Simulation summary

Within LAK on r2SCAN geometries, an In atom (bonded to 5 O; 3.01 Å from the defect) at interstitial H (charge +1; as a hydroxyl; nearest metals Zn at 2.5 Å, In at 2.6 Å, In at 2.6 Å, In at 3.0 Å and Zn at 3.2 Å) in amorphous In-Zn mixed oxide with a molar In-to-Zn ratio of 5:1 (remark: such values missed their lab check, which had only other elements; a learned potential made the glass) is found to have a ¹¹⁵In quadrupolar coupling constant C_Q of -79 MHz.
Within HSE06 on r2SCAN geometries, an In atom (bonded to 6 O; to 5 O without the defect; 2.84 Å from the defect) at an O vacancy holding two H (charge +2; as one H on metal and a hydroxyl; the missing O was bonded to 2 In and 1 Ga; nearest metals Ga at 1.8 Å, In at 2.0 Å, In at 2.3 Å, In at 3.2 Å and In at 3.5 Å) in amorphous In-Ga-Zn oxide (In:Ga:Zn = 10:1:1) (remark: such values missed their lab check, which had only other elements; a learned potential made the glass) is found to have a ¹¹⁵In quadrupolar coupling constant C_Q of -210 MHz.